Crystal	Case	Method	Remark	Result
initially bare Pd(111), after adsorbing 1.3 O per nm²	reaction O(g) → O(surface), 0.79 nm² cell	RPBE//r²SCAN+rVV10	r2SCAN+rVV10 missed its lab check; its electronic state is in doubt; r2SCAN+rVV10's magnetism here may be an artefact	mean reaction energy between zero coverage and this coverage -3.74 eV
bare Rh(100) following nitrogen adsorption, 0.9 × 10¹⁴ cm⁻² N added	reaction NH3(g) → N(surface) + 3/2 H2(g), surface area of 1.15 nm² per cell	rev-vdW-DF2//r²SCAN+rVV10	r2SCAN+rVV10 missed its lab check	mean reaction energy between zero coverage and this coverage 0.25 eV
W(110)-(2×1)-O (0.5 ML, threefold hollow sites) after adsorption of 10.6 Cl atoms/nm²	reaction Cl(g) → Cl(surface), surface area of 1.13 nm² per cell	r²SCAN+rVV10	this method missed its lab check; a rebuilt layer, which a real surface needn't reach	mean reaction energy between zero coverage and this coverage -3.07 eV
initially bare Ta(110), after adsorbing 9.8 Cl per nm²	reaction 1/2 Cl2(g) → Cl(surface), 0.92 nm² cell	rev-vdW-DF2//r²SCAN+rVV10	r2SCAN+rVV10 missed its lab check	mean reaction energy between zero coverage and this coverage -3.05 eV; interval-averaged reaction energy (coverage from 6.5/nm² to the current coverage) -2.60 eV
bare Ir(111) following oxygen adsorption, 1.3 × 10¹⁴ cm⁻² O added	reaction O(g) → O(surface), surface area of 0.76 nm² per cell	r²SCAN+rVV10	this method missed its lab check	mean reaction energy between zero coverage and this coverage -4.83 eV
initially bare CoSi2(111), ending in a Si-Co-Si trilayer, after adsorbing 0.9 I per nm²	reaction 1/2 I2(g) → I(surface), 1.10 nm² cell	r²SCAN+rVV10	not checked against measurements	mean reaction energy between zero coverage and this coverage -1.66 eV
initially bare α-Al2O3(1-102), after replacing 1.6 O per nm² by 2 Br each	reaction O(surface) + 2 HBr(g) → 2 Br(surface) + H2O(g), 1.22 nm² cell	RPBE//r²SCAN+rVV10	not checked against measurements; a rebuilt layer, which a real surface needn't reach	mean reaction energy between zero coverage and this coverage -1.01 eV; interval-averaged reaction energy (coverage from 0.8/nm² to the current coverage) -1.37 eV
bare Au(100) following fluorine adsorption, 5.9 × 10¹⁴ cm⁻² F added	reaction 1/2 F2(g) → F(surface), surface area of 1.34 nm² per cell	rev-vdW-DF2//r²SCAN+rVV10	r2SCAN+rVV10 missed its lab check	mean reaction energy between zero coverage and this coverage -1.87 eV; interval-averaged reaction energy (coverage from 3.0/nm² to the current coverage) -1.74 eV